How well do first-principles methods describe KC8 (Fddd)?

Debye temperature. Calculations give 890 K with DFT-r2SCAN. Experiment gives 234.8 K (stage-1 graphite intercalation compound), 374 K and 393.5 K (calorimetric).

Electron-phonon coupling. Calculations give 0.43 with DFT-r2SCAN. Measurements give 0.3 (by McMillan's formula, from measured Tc and Debye temperature, Coulomb pseudopotential 0.1 assumed).

Resistivity at 300 K. Calculations give 10.51 μΩ cm with DFT-r2SCAN. In the lab it is 9.09 μΩ cm (stage-1 graphite intercalation compound, in the basal plane, 298 K, conductivity), 10 μΩ cm (in the basal plane, 298 K, conductivity, four-point) and 526 μΩ cm (stage-1 graphite intercalation compound, along c, 298 K, conductivity).